Computed values

At the rVV10 level, the β-lead(IV) oxide(100) surface (12.5 Å thin film) (remark: doubtful: it includes the strain energy of another functional's geometry) shows a surface energy γ of 1.0 J m-2. At the LDA level, the (10-10) surface of InSbSe2 in R-3m (9.6 Å film) (remark: doubtful: it includes the strain energy of another functional's geometry) shows a surface energy γ of 0.5 J m-2. According to vdW-DF3-opt1, the CaLa2Cu2O6(101) surface in I4/mmm, No. 139 (11.1 Å thin film) (remark: doubtful: it includes the strain energy of another functional's geometry) has a surface energy γ of 1.1 J m-2. According to LDA, the Sc4Rh2Ga(0001) surface in R-3m, No. 166 (14.5 Å thin film) (remark: doubtful: it includes the strain energy of another functional's geometry) has a surface energy γ of 1.2 J m-2. According to PET-OMat-S (machine-learned potential), the NaCd4P3(11-20) surface in R-3m, No. 166 (10.8 Å thin film) has a surface energy γ of 0.5 J m-2. At the LDA level, the LuPtP(11-20) surface in P-6m2, No. 187 (10.1 Å thin film) (remark: doubtful: it includes the strain energy of another functional's geometry) shows a surface energy γ of 1.7 J m-2. At the r2SCAN+SOC level, the (11-20) surface of YTlSSe in P63mc (10.1 Å film) (remark: doubtful: it includes the strain energy of another functional's geometry) shows a surface energy γ of 0.6 J m-2. According to PBEsol, the Cd4ZnSeTe4(100) surface in I-4m2, No. 119 (4.5 Å thin film) has a surface energy γ of 0.2 J m-2. According to HSE06, the Sc6Zn5Si(010) surface in Cmmm, No. 65 (14.0 Å thin film) (remark: doubtful: it includes the strain energy of another functional's geometry) has a surface energy γ of 1.5 J m-2. According to r2SCAN+rVV10+SOC, the HfV6Sn6(10-11) surface in P6/mmm, No. 191 (4.1 Å thin film) (remark: doubtful: it includes the strain energy of another functional's geometry) has a surface energy γ of 1.6 J m-2. At the r2SCAN+D4 level, the GaBNP(11-20) surface in P3m1, No. 156 (9.5 Å thin film) (remark: doubtful: it includes the strain energy of another functional's geometry) shows a surface energy γ of 1.3 J m-2. According to EAM (force field), the AgCu(110) surface in P4/mmm, No. 123 (8.2 Å thin film) has a surface energy γ of 1.2 J m-2. At the r2SCAN level, the (010) surface of La3Ga3Ge in Imm2 (11.1 Å film) shows a surface energy γ of 1.2 J m-2. According to PBEsol, the (100) surface of La6AgGa in I4/mmm (8.0 Å film) has a surface energy γ of 0.8 J m-2. According to HSEsol, the TaPt2(001) surface in I4/mmm, No. 139 (16.8 Å thin film) (remark: doubtful: it includes the strain energy of another functional's geometry) has a surface energy γ of 2.8 J m-2. According to PBEsol, the Li6AsSb(11-20) surface in P-6m2, No. 187 (9.0 Å thin film) has a surface energy γ of 0.6 J m-2. According to HSE06, the In3Se(10-10) surface in R-3m, No. 166 (5.7 Å thin film) (remark: doubtful: it includes the strain energy of another functional's geometry) has a surface energy γ of 0.3 J m-2. According to PET-OMat-S (machine-learned potential), the (010) surface of CaAgGe2 in P21/m (6.4 Å film) has a surface energy γ of 0.6 J m-2. According to PBEsol, the SrBiO3(11-20) surface in R-3, No. 148 (12.2 Å thin film) has a surface energy γ of 0.6 J m-2. At the HISS level, the La5NS4(11-20) surface in R-3m, No. 166 (4.0 Å thin film) (remark: doubtful: it includes the strain energy of another functional's geometry) shows a surface energy γ of 1.0 J m-2. At the HSE06 level, the Y2CuAl3(11-20) surface in P3m1, No. 156 (6.6 Å thin film) (remark: doubtful: it includes the strain energy of another functional's geometry) shows a surface energy γ of 1.4 J m-2. At the HSE06 level, the (10-11) surface of CaAg2S2 in P-3m1 (9.5 Å film) shows a surface energy γ of 0.3 J m-2. According to MACE-MPA-0 (machine-learned potential), the rutile germania(100) surface in P4_2/mnm, No. 136 (6.6 Å thin film) has a surface energy γ of 0.9 J m-2. At the PBEsol level, the anti-B-sesquioxide-type magnesium nitride(001) surface in C2/m, No. 12 (10.6 Å thin film) shows a surface energy γ of 2.3 J m-2. At the PET-OMAD-S (machine-learned potential) level, the (010) surface of In4AlP2As3 in Cm (4.2 Å film) shows a surface energy γ of 0.5 J m-2. According to r2SCAN+SOC, the WIr8(001) surface in I4/mmm, No. 139 (7.7 Å thin film) (remark: doubtful: it includes the strain energy of another functional's geometry) has a surface energy γ of 3.4 J m-2. According to HSEsol, the (110) surface of Fe6PtPdNi2 in P4mm (3.7 Å film) (remark: doubtful: it includes the strain energy of another functional's geometry) has a surface energy γ of 2.2 J m-2. According to HSE06, the (101) surface of Ti3RuZn2 in P4/mmm (8.8 Å film) (remark: doubtful: it includes the strain energy of another functional's geometry) has a surface energy γ of 2.3 J m-2. At the PBEsol level, the (110) surface of V3Ir in Fm-3m (4.2 Å film) shows a surface energy γ of 2.9 J m-2. According to PET-OMat-S (machine-learned potential), the TiNbMoCo(010) surface in Imm2, No. 44 (6.4 Å thin film) has a surface energy γ of 2.1 J m-2. At the PBEsol level, the ThPtAl(10-10) surface in P-62m, No. 189 (12.5 Å thin film) shows a surface energy γ of 1.7 J m-2. According to HSE06, the TaW2Mo(010) surface in Imm2, No. 44 (11.2 Å thin film) (remark: doubtful: it includes the strain energy of another functional's geometry) has a surface energy γ of 3.4 J m-2.